Simulation summary

compound	case	method	remark	¹⁷O quadrupolar coupling constant C_Q [MHz]	EFG asymmetry parameter η
a-InGaZnO4	O atom (bonded to 1 In, 1 Ga and 2 Zn; to 1 In, 1 Ga and 1 Zn without the defect; 2.37 Å from the defect) at an O vacancy holding one H (charge +1; as H on metal; the missing O was bonded to 1 Ga and 2 Zn; nearest metals Zn at 1.9 Å, Zn at 2.1 Å, Ga at 2.1 Å, Zn at 2.8 Å and In at 3.3 Å)	DFT-r2SCAN	such values missed their lab check; a learned potential made the glass; includes a lasting rearrangement of the glass	-2.39	0.69